At the PBEsol+D3 level, LaAgGe2Al in I-4m2 shows a calculated electronic band gap of 0.00 eV. At the HSE06 hybrid DFT level, Co4In3Ni3 in No. 156 (on the lattice of Co4Pd3Ni3) shows a calculated electronic band gap of 0.00 eV. According to DFT (PBEsol), Ti5Cu7 in No. 164 has a volumetric mass density of 6.975 g/cm3, a mean nearest-neighbour distance of 2.499 Å, an a-axis length of 4.837 Å, a lattice constant c of 8.039 Å and an average first-shell bond length around the Cu site of 2.630 Å. According to r²SCAN+rVV10, ZnSiO3 in Pmma (remark: doubtful) has a m_h* (harmonic average over directions) of 1.799 mₑ.